Ni15O16 (R-3m, #166) by HSE06 -> sizes of the largest moments within atomic spheres (Ni) 1.69 μB
FeRhI6 (P-31m, #162) by HSE06 -> sizes of the largest moments within atomic spheres (Fe) 3.94 μB
GaTiV2O6 (R3) by HSE06 -> sizes of the largest moments within atomic spheres (V) 2.04 μB
Nb2WTe4Se2 (R3m) by HSE06 -> sizes of the largest moments within atomic spheres (Nb) 0.64 μB
Ba3Tm2ReO9 (P-3m1, #164) by HSE06 (remark: 4f moments left out) -> sizes of the largest moments within atomic spheres (Re) 0.45 μB
V(SO4)2 (C2/m, #12) by HSE06 -> sizes of the largest moments within atomic spheres (V) 0.83 μB
TlMn3(BO3)4 (C2, #5) by HSE06 -> sizes of the largest moments within atomic spheres (Mn) 3.34 μB
Hf3NbS8 (R-3m, #166) by HSE06 -> sizes of the largest moments within atomic spheres (Nb) 0.56 μB
Ag2ScF6 (Pnnm, #58) by HSE06 -> sizes of the largest moments within atomic spheres (Ag) 0.34 μB
TlCrSnCl6 (P312, #149) by HSE06 -> sizes of the largest moments within atomic spheres (Cr) 2.76 μB
KMgVF6 (Imma, #74) by HSE06 -> sizes of the largest moments within atomic spheres (V) 1.53 μB
Ca2MnSbO6 (P21/m, #11) by HSE06 -> sizes of the largest moments within atomic spheres (Mn) 3.38 μB